Simulation summary

SrLiBi [P63/mmc] by LDA -> me* 0.34 m_e